[optB86b-vdW] a parallel bilayer of MoSi2N4 midway between AbBcBbA BcCaCcB and AbBcBbA CaAbAaC stacking, at +2% biaxial strain, sites lettered from the bottom, anions in capitals (remark: not checked against measurements): energy relative to AbBcBbA BcCaCcB stacking = 13.72 meV per unit cell, interlayer spacing between the facing atomic planes = 3.069 Å
[r2SCAN+rVV10] bilayer of WSiGeN4 (N-Ge-N-W-N-Si-N from the bottom) on WSiGeN4 (N-Si-N-W-N-Ge-N from the bottom) in AbBcBbA AbBcBbA stacking, site order: bottom to top, uppercase = anion (remark: not checked against measurements): energy relative to AbBcBbA BcCaCcB stacking = 74.67 meV per unit cell, interlayer spacing between the facing atomic planes = 3.391 Å
[rev-vdW-DF2] bilayer of MoSiGeN4 (N-Si-N-Mo-N-Ge-N from the bottom) on MoSi2N4 midway between AbBcBbA BcCaCcB and AbBcBbA CaAbAaC stacking, bottom-up stacking notation, uppercase anions, strained into a commensurate 1×1 cell (remark: not checked against measurements): energy relative to AbBcBbA BcCaCcB stacking = 12.20 meV per unit cell, interlayer spacing between the facing atomic planes = 3.077 Å, electrostatic potential step (vacuum above minus below) = -572.8 mV
[optB86b-vdW] a parallel bilayer of MoGe2N4 midway between AbBcBbA BcCaCcB and AbBcBbA CaAbAaC stacking, sites lettered from the bottom, anions in capitals (remark: not checked against measurements): energy relative to AbBcBbA BcCaCcB stacking = 15.03 meV per unit cell, interlayer spacing between the facing atomic planes = 2.962 Å
[optB86b-vdW] a parallel bilayer of WSi2N4 in AbBcBbA AbBcBbA stacking, at -4% biaxial strain, sites lettered from the bottom, anions in capitals (remark: not checked against measurements): energy relative to AbBcBbA BcCaCcB stacking = 45.72 meV per unit cell, interlayer spacing between the facing atomic planes = 3.377 Å